First-principles data

Formula, Symmetry, Method, Calculated density [g/cc], Energy relative to competing phases [meV atom⁻¹], Cohesive energy per atom [eV atom⁻¹], Density of states at the Fermi level [per eV per atom]
ThPtIn, Pnma, DFT (r2SCAN), 12.75, 76, 5.68, 0.68